Calculations on As on Rh's site at the intrinsic stacking fault on (111) in Rh (Fm-3m) with RPBE on r²SCAN geometries (remark: not checked against measurements) yield a segregation energy (on the site nearest the fault plane, negative if bound) of -0.107 eV.

With PBEsol ΔSCF on r²SCAN+rVV10 geometries, we obtain for a Ti atom (bonded to 4 N, and to O of the surface) of intact adsorbed Ti(NMe2)4 on bare a-InGaZnO4 (coverage 0.86 per nm²) (remark: not checked against measurements; one small patch, and a learned potential made the glass; at best metastable, as a reacted form is lower; less sure for a transition metal in a compound) a core-level Ti 2p3/2 binding-energy shift (relative to Ti bonded to 4 N in gaseous Ti(NMe2)4) of 1.43 eV.

Calculations on the O–Se complex (O(i)–Se(Si)) in diamond cubic silicon (net spin 0 μB at charge +2 and 1 μB at charge +1) with HSE06 yield a mass-weighted displacement ΔQ between the charge states (+2/+1) of 0.71 amu^½ Å and a largest displacement of an atom between the charge states (+2/+1) of 0.05 Å.

Calculations on the gas-phase dissociative ionization e⁻ + AlMeBr → AlBr⁺ + CH3 + 2 e⁻ with CCSD(T)//ωB97X-D3(BJ) (remark: not checked against measurements) yield a thermochemical threshold energy at 0 K of 10.50 eV.

Calculations on the gas-phase reaction Sn(NEt2)4 + H2S → Sn(NEt2)3(SH) + HNEt2 with r²SCAN-D4//PBE0-D3(BJ) (remark: not checked against measurements; the reactants first form a complex; the barrier from the reactants' complex may be much higher) yield an activation enthalpy at 298 K (one step, from separated reactants) of -17.2 kJ/mol.

With DD-PBE0 on HSE06 geometries, we obtain for the vacancy–Sn complex (VO–SnHf) in monoclinic hafnium oxide (charge -1, spin 1/2, on the O site with 3 Hf at a mean 2.08 Å, about C1 symmetry, nucleus: O with 3 Hf at 2.08 to 2.14 Å, 2.89 Å from the atom with the most spin) an isotropic ¹⁷O hyperfine coupling a of -18.1 MHz, an axial ¹⁷O hyperfine coupling b (A∥ = a + 2b) of -2.41 MHz, a quadrupole coupling eQVzz/h of ¹⁷O of 2.00 MHz and a net spin on the atom (in its Voronoi cell) of 0.031 electrons.

Calculations on the gas-phase dissociative electron attachment e⁻ + thd → (CH3)3CC(O)CHCO + tBu⁻ (parent molecule: the neutral radical of the 2,2,6,6-tetramethyl-3,5-heptanedionato ligand) with B2GP-PLYP-D3(BJ)//ωB97X-D3(BJ) (remark: not checked against measurements) yield a thermochemical threshold energy at 0 K of 0.88 eV.

Calculations on the reaction N-H* + HfCl4 → N-HfCl3* + HCl at a full inhibitor layer of butyltrihydroxysilane (bound by Si(nBu)(OH)3 + NH2* → SiC4H11O3* + NH3; 3.4 per nm²), less one molecule per cell, on amorphous Si3N4 with 4.3 NH2 and 4.3 NH per 100 Å² of surface (1.16 nm² cell) with optB88-vdW//r²SCAN+rVV10 (remark: not checked against measurements; an unconfirmed saddle; its edge-sharing tetrahedra may be unusually reactive; one patch of a glass that a learned potential made; the reference layer relaxed to a lower form; the slab has a lower form) yield a transition-state energy (relative to the separated reactants) of -0.03 eV, an activation barrier (from the adsorbed state) of 1.71 eV and a shift of the transition-state energy by the inhibitor (inhibited less uninhibited surface, each at its best site) of 1.20 eV.

Calculations on a surface Ti atom (bonded to H and 8 Si, and to C of the adsorbate; level with the adsorbate-free surface's top heavy atom) beside reacted Pt(MeCp)Me3 (split into C3H9Pt (on Si and Ti) and C6H7 (on Ti)) on clean C54-TiSi2(001) (coverage 0.64 per nm²) with r²SCAN ΔSCF on r²SCAN+rVV10 geometries (remark: its lab check passed, but had no case like this; the thin slab distorts; the surface is metastable, as it has a lower form; other products may be lower) yield a core-level Ti 2p3/2 binding-energy shift (relative to the substrate's own line) of 0.74 eV, an initial-state part of the Ti 2p3/2 shift (relative to the substrate's own line) of 1.09 eV and a final-state (screening) part of the Ti 2p3/2 shift (relative to the substrate's own line) of -0.35 eV.

Calculations on the reaction IrF6(g) + SiH3N(CH3)2(g) → Ir(N(CH3)2)F5(g) + SiH3F(g) (ligand exchange) with transition-state theory with Eckart tunneling on ωB97M-V//ωB97X-D3(BJ) (remark: not checked against measurements; in ωB97M-V at 300 °C it's limited by collisions, so only an upper bound; needs a change of spin, so may be far slower; overstated, as the saddle lies below the reactants; strong spin-orbit coupling is left out) yield a log10 of the rate constant in cm³ molecule⁻¹ s⁻¹ (100 °C, quartet path, high-pressure limit) of -9.5, a log10 of the rate constant in cm³ molecule⁻¹ s⁻¹ (200 °C, quartet path, high-pressure limit) of -9.5, a log10 of the rate constant in cm³ molecule⁻¹ s⁻¹ (300 °C, quartet path, high-pressure limit) of -9.5 and a log10 of the rate constant in cm³ molecule⁻¹ s⁻¹ (400 °C, quartet path, high-pressure limit) of -9.4.

Calculations on the S–Na complex (SO–NaZn) in wurtzite zinc oxide (charge +3, atom: S with 2 O at 1.63 Å, 1 Zn at 2.38 Å and 1 Na at 2.65 Å, part of the defect) with PBEsol ΔSCF on r²SCAN geometries (remark: such values missed their lab check, which had only other elements) yield a core-level S 2p binding-energy shift (relative to S on O's site at charge 0) of 4.67 eV.

Calculations on the band of the antisymmetric C-H stretch of CH3 bonded to N (mixed with the antisymmetric C-H stretch of CH3 bonded to Si; the higher in wavenumber of 2 such; 2 modes per cell) at the reacting site after the step O-H* + SiMe3(NMe2) → O-SiMe2(NMe2)* + CH4 on amorphous SiO2 with a surface OH density of 4.1 nm⁻² (1.5 nm² cell) with r²SCAN+rVV10 (remark: not checked against measurements; one small patch, and a learned potential made the glass; noisy force constants; the product may have lower forms) yield an infrared intensity (per cell, field normal to the surface) of 5.5 km/mol.

Calculations on Pt at the Ga position (PtGa) in CuAu-I ordered In0.5Ga0.5As (net spin 0 μB at charge +1 and 1 μB at charge 0) with r2SCAN (remark: the spin is unsure; from an extrapolated curve; such barriers missed their lab check, and real ones can be far lower) yield a classical capture barrier from the configuration-coordinate curves (hole capture at charge 0) of 0.01 eV.

With r2SCAN, we obtain for a Ga atom (bonded to 4 O; to 5 O without the defect; 2.30 Å from the defect) at an O vacancy (charge +2; the missing O was bonded to 3 In and 1 Ga; nearest metals In at 2.2 Å, Ga at 2.3 Å, In at 2.3 Å, In at 2.8 Å and Ga at 3.1 Å) in amorphous In-Ga oxide (In:Ga = 3:1) (remark: such values missed their lab check; a learned potential made the glass) a quadrupole coupling C_Q of ⁷¹Ga of 17.8 MHz and a field-gradient asymmetry η of 0.32.

With harmonic transition-state theory on rev-vdW-DF2, we obtain for the reaction Mo(cyclo[CCHCHCHCH])* → Mo* + cyclo[CCHCHCHCH]* on Si-terminated tetragonal MoSi2(112) (remark: this method missed its lab check on barriers) a log10 of the forward rate constant in s⁻¹ (200 °C) of -18.3, a log10 of the forward rate constant in s⁻¹ (300 °C) of -12.6, a log10 of the forward rate constant in s⁻¹ (400 °C) of -8.6 and a log10 of the backward rate constant in s⁻¹ (300 °C, per site at unit coverages) of 5.2.

With r²SCAN+rVV10, we obtain for Ni6/Ag(111) (lowest flat-lying form) a shortest Ni-Ni distance within the cluster of 2.33 Å, a shortest distance to a surface Ag atom of 2.54 Å, a net Bader charge on the cluster of 0.28 e, a net Hirshfeld spin moment on the cluster of 6.0 μB and an adhesion energy against the free cluster frozen in this shape (positive if bound) of 7.94 eV.

Calculations on loss of neutral NH2 from IrCl(NH2)⁻ to form IrCl⁻ in the gas phase with ωB97M-V//ωB97X-D3(BJ) (remark: not checked against measurements; a ground state's spin is unsure) yield a dissociation energy at 0 K of 3.89 eV.

With r²SCAN+rVV10, we obtain for Mg-doped polar orthorhombic Hf0.5Zr0.5O2 (Pca2₁) with Mg on 3.12% of cation sites and charge-compensating vacancies on 1.56% of O sites ((111) film at -1% biaxial strain, one quasi-random Zr16Hf15MgO63 cell, uniform polarization reversal with oxygen crossing the cation planes, through Pbcm) (remark: this method missed its lab check; real films switch at far lower fields) an intrinsic coercive field from the path's steepest slope (forward) of 15.2 MV/cm and an intrinsic coercive field from the path's steepest slope (backward) of 15.4 MV/cm.

Calculations on atomic Ir adsorbed on Ir(111) precovered with 3.9 I per nm² (1.03 nm² cell) with optB88-vdW//rev-vdW-DF2 (remark: the same calculation in rev-vdW-DF2 missed its lab check on clean surfaces) yield a formation energy (against Ir(s)) of 1.36 eV and a change in adsorption energy from the clean surface (positive if weaker) of -0.38 eV.

With r2SCAN, we obtain for an In atom (bonded to 6 O; 3.29 Å from the defect) at interstitial H (charge -1; as H on metal; nearest metals Zn at 1.7 Å, In at 2.0 Å, Zn at 2.7 Å, In at 2.8 Å and In at 3.2 Å) in amorphous In-Zn oxide (In:Zn = 2:1) (remark: not checked against measurements; a learned potential made the glass; usually not the lowest form at this charge; without the cell's charged background, about 0.2 eV higher per unit of positive charge; with the core hole its sign may differ) an initial-state In 1s binding-energy shift (relative to its element's mean in the defect-free film) of 0.15 eV and an initial-state In 1s binding-energy shift (relative to the same atom without the defect) of 0.09 eV.

Calculations on H_i in a-In-Ga-Zn-O (In:Ga:Zn = 2:1:2) with DD-PBE0 (remark: a learned potential made the glass; leaves out levels buried in the valence band) yield a standard deviation over sites of the filled Kohn-Sham level of H (charge -1) of 0.22 eV.

With r²SCAN-D4//PBE0-D3(BJ), we obtain for the gas-phase reaction cyclo[C(CH2CH3)(SiI3)CHCHCHCH] → cyclo[C(CHCH3)CHCHCHCH] + SiHI3 (remark: the same calculation in ωB97M-V missed its lab check on main-group barriers) an activation enthalpy at 298 K (one step) of 265.9 kJ/mol.

Calculations on HfO2:(Y,Ta) in the polar Pca2₁ phase, on 6.25% and 6.25% of cation sites respectively (stress-free, one quasi-random Hf28Y2Ta2O64 cell, uniform polarization reversal through the tetragonal structure) with r²SCAN+rVV10 yield a volume per cation site (at the transition state) of 33.38 Å³ and a calculated band gap (at the transition state) of 4.39 eV.

With ωB97M-V//ωB97X-D3(BJ), we obtain for gaseous SiH3(NEtMe) (name: (ethylmethylamino)silane) a change in the cation's energy on relaxing from the neutral's geometry of -0.42 eV.

Calculations on the reaction CoCl2* + SiCl3* → CoCl* + SiCl4* on the Co/Si-terminated CoSi(100) surface with harmonic transition-state theory on r²SCAN+rVV10//rev-vdW-DF2 (remark: the same calculation in rev-vdW-DF2 missed its lab check on barriers; the energy of spin polarization is rev-vdW-DF2's; a lower minimum than the products' lies just after the saddle; the slab's lower magnetic state isn't used) yield a log10 of the backward rate constant in s⁻¹ (300 °C, per site at unit coverages) of 13.1.

Calculations on the removal of one surface atom as AlBr3(g) on AlN(10-10), starting from the clean surface, with 4.3 N per nm² each exchanged for 3 Br (0.93 nm² cell) with RPBE//r²SCAN+rVV10 (remark: not checked against measurements; a rebuilt layer, which a real surface needn't reach; an upper bound) yield a removal energy (at the easiest site found, with any ligands taken from the surface) of -0.22 eV.

Calculations on the reaction MoCl5 → MoCl4* + Cl* on Cu2O(100) slab with 5.6 bridge-bonded OH per nm² (native Cu oxide model) (1.43 nm² cell, gas at 10 Pa) with transition-state theory on r²SCAN+rVV10 (remark: this method missed its lab check on sticking probabilities; a lower path may exist; a spin crossing wasn't calculated; an electron probably moves on adsorption; includes a rearrangement of the surface; the product can fall back, so it assumes a further step that takes 1 s; the product is barely a minimum; with estimated vibrations) yield a log10 of the net rate per site in s⁻¹, ignoring competing reactions (150 °C) of -7.0, a log10 of the net rate per site in s⁻¹, ignoring competing reactions (250 °C) of -5.7, a log10 of the net rate per site in s⁻¹, ignoring competing reactions (350 °C) of -4.7 and a log10 of the net rate per site in s⁻¹, ignoring competing reactions (450 °C) of -4.1.

With r²SCAN+rVV10 on rescaled rev-vdW-DF2 geometries, we obtain for substitutional B at the Co site 1.9 Å below the Co/Si-terminated CoSi2(110) surface (remark: the same calculation in rev-vdW-DF2 missed its lab check on pure metals) a substitution energy (B taken from gaseous BH3 minus 3/2 H2, Co returned to ferromagnetic solid Co) of 0.19 eV and a segregation energy (from the like site 3.8 Å deep, negative if this site is favored) of -0.30 eV.

With HSE06 at r²SCAN's lattice, we obtain for C on the Si site (CSi) in 4H-silicon carbide (4H polytype, charge 0, C3v symmetry, local vibrational mode: the 3rd highest of 3, mainly a stretch of C-C, in a phonon gap) (remark: its lab check passed, but had no case like this) a harmonic wavenumber of 713 cm-1.

Calculations on dissociative electron ionisation of an isolated TaFCl3 molecule giving neutral TaFCl2, Cl⁺ and 2 outgoing electrons with ωB97M-V//ωB97X-D3(BJ) (remark: not checked against measurements; a ground state's spin is unsure; spin-contaminated) yield a thermochemical threshold energy at 0 K of 17.18 eV.

Calculations on Ge at the Mg position (GeMg) in periclase (magnesium oxide) (in its lowest form at each charge) with HSE06 (remark: not checked against measurements) yield a change in formation energy at a hydrostatic volume change of -1.5% (charge +2, Fermi level at the valence band top) of 20 meV, a change in formation energy at a hydrostatic volume change of +1.5% (charge +2, Fermi level at the valence band top) of -20 meV, a change in formation energy at -2% biaxial strain in the (001) plane (charge +2, Fermi level at the valence band top) of 122 meV, a change in formation energy at +2% biaxial strain in the (001) plane (charge +2, Fermi level at the valence band top) of 2 meV, a change in formation energy at -1% strain under uniaxial stress along [110] (charge +2, Fermi level at the valence band top) of 73 meV and a change in formation energy at +1% strain under uniaxial stress along [110] (charge +2, Fermi level at the valence band top) of 81 meV.

Calculations on the reaction Al-O + H2O → Al-OH + H-O of one molecule with one Al-O bond in amorphous Zr2Al2O7 (at one 1.82 Å bond picked as typical, with the attacked Al bonded to 5 O, and the leaving O to 1 Al and 2 Zr at angles of 108° and 136° to the bond, with the molecule beside it, before it reacts) with r²SCAN+rVV10 (remark: a learned potential made the glass; other bonds change too) yield a distance from the attacked Al to the leaving O of 1.88 Å, a distance from the attacked Al to the molecule's O of 2.58 Å, a distance from the molecule's O to the transferred H of 1.01 Å and a distance from the leaving O to the transferred H of 1.59 Å.